{"compound": "ordered BaHf₀.₁₂₅Ti₀.₈₇₅O₃", "space_group": "No. 107", "method": "HSE06 hybrid DFT", "calculated energy band gap [eV]": 3.3}
{"compound": "SnGa₂Se₃", "space_group": "No. 160", "method": "HSE06 hybrid DFT", "calculated energy band gap [eV]": 1.4}